DFT results

crystal	symmetry	system	method	remark	result	measured
CuAlI4	I-4	-	N12	-	static relative permittivity 5.2	-
AgCuIn2Se4	I-4	+4.5% shear strain between [001] and [100]	PET-OMAD-S (machine-learned potential)	-	min. optical phonon freq. at Γ (imag. as negative) 36.18 cm⁻¹	-
Ag2CdGeS2Se2	#42	-	r²SCAN	-	mean atomic volume 24.7 Å^3/atom	-
downeyite (SeO2)	-	-3% biaxial strain in the (001) plane, other dimensions held	vdW-DF-cx	-	calculated band gap 3.49 eV	-
NiAs-type PtSn	#194	-	GGA-PBEsol	without LO-TO splitting	highest-frequency Γ mode without LO–TO splitting 191 cm⁻¹	-
CsKCa2Sb2	P4mm	-	PET-OMAD-S+D3(BJ) (machine-learned potential)	without LO-TO splitting	highest-frequency Γ mode without LO–TO splitting 211 cm⁻¹	-
BiSc3In2N6	#156	-	evGW0@PBEsol	-	calculated band gap 1.64 eV	-
MgCu2SiSe3Te	#8	-	N12	-	mean atomic volume 22.9 Å^3/atom	-
SrO	#186	on the lattice of BaO	EV93	-	average high-frequency dielectric constant 3.225; directionally averaged long-wavelength refractive index 1.796; extraordinary minus ordinary refractive index 0.064	unstrained SrO (Fm-3m): electronic permittivity = 3.3 (from n squared), refractive index = 1.87 (at 589.3 nm, 293 K)
RbRhS2	#166	-	DFT-LDA	-	calculated band gap 0.91 eV	-
ScInAlN3	P3m1	-0.75% uniaxial strain along [1-100]	PET-MAD-S 1.6 (machine-learned potential)	-	mean atomic volume 10.6 Å^3/atom	-
MoNi2	#63	-	SCAN	-	mean density of states in a window of roughly ±0.2 eV centred on EF 0.516 states/eV per atom	-